| Compound | System | Functional | Remark | Binding energy (positive if they attract) (C_O(+4) + Cu_i(+1) → C_O–Cu_i(+5)) [eV] |
|---|---|---|---|---|
| monoclinic HfO2 | C(O)-Cu(i) pair | PBE0 | C_O–Cu_i(+5) may not be converged; a level of C_O–Cu_i may be missing | -0.03 |